clean Cu(100) surface, reaction Ru(tmm)(CO)3 → Ru(tmm)(CO)2* + CO* (Ru(tmm)(CO)3 = tricarbonyl(trimethylenemethane)ruthenium) at a full inhibitor layer of (dimethylamino)trimethylsilane (bound by SiMe3(NMe2) → SiC5H14N* + ½ H2; 2.0 per nm²), less one molecule per cell,, 1.01 nm² supercell | r²SCAN+rVV10 | Bader charge of the reacting Cu atom at the transition state 0.17 e | Bader charge of the reacting Ru atom at the transition state 0.58 e | Bader charge of the reacting C atom at the transition state 0.74 e